compound & space group & system & theory & remark & result \\
\hline
Ti4Mo(010) surface & #11 & 6.5 Å film & HSE06 & doubtful: it includes the strain energy of another functional's geometry & surface energy 2.2 J/m² \\
LiVTiSe4(010) surface & #8 & 6.9 Å film & r2SCAN & - & largest spin moment on one atom 2.005 μB \\
In3Al5N6P2 & #156 & Ge_Al (site 2 of 5), 1 in 15 & r2SCAN & - & lattice constant a 3.441 Å; lattice constant c 22.91 Å; mean distance from the doped site to its nearest neighbour 1.899 Å; change in volume per atom 0.420 % \\
LaAu4Ga3 & #123 & Cd_Ga (5-fold site), 1 in 12 & PBEsol & - & density of states within about 0.4 eV of the Fermi level 0.443 states/eV per atom \\
Ti2Rh2CoCuAl2 & P-4m2 & Ga substituting for Al, 1 in 8 & PBEsol & - & substitution energy 0.4 eV \\
MgNiIn(100) surface & #62 & 17.0 Å film & PBEsol & - & work function 4.1 eV \\
SrBiO3 & #146 & N_O (site 1 of 2), 4.17% N & LDA & - & computed widest gap near the Fermi level 0.691 eV; computed gap between filled and empty levels 0.161 eV \\
In4Al2P3As3 & #25 & neutral V_In (site 4 of 4), 24-atom cell, from the pure elements & r2SCAN & - & defect formation energy 3.2 eV \\
Ti2Ni2Ag & P4/mbm & Nb substituting for Ti, 1 in 12 & LDA & doubtful: it includes the strain energy of another functional's geometry & substitution energy 0.7 eV \\
Ir2NiGe4 & #12 & - & r2SCAN & - & energy of formation -0.2 eV per atom \\
Y2Pd6P3 & #157 & Ta_Y, 1 in 6 & PBEsol & - & density of states within about 0.4 eV of the Fermi level 0.458 states/eV per atom \\
CaNi4Ga6 & #187 & - & OFR2 & - & density of states within about 0.4 eV of the Fermi level 0.391 states/eV per atom \\
PdNiSb(110) surface & #216 & 4.1 Å film & HSE06 & doubtful: it includes the strain energy of another functional's geometry & surface energy 1.1 J/m² \\
CoAg3Al3(11-20) surface & #160 & 7.1 Å film & r2SCAN & - & work function 4.3 eV \\
TlInSe & - & slab model of the (100) surface, about 11 Å thick (on the ordered crystal's own axes), with Ag for the outermost Tl & vdW-DF2 & - & ionization potential 4.3 eV \\
GeBiTe3 & #162 & free-standing 2D crystal, 3 layers & r2SCAN+D3(BJ) & - & cleavage energy 0.3 J/m² \\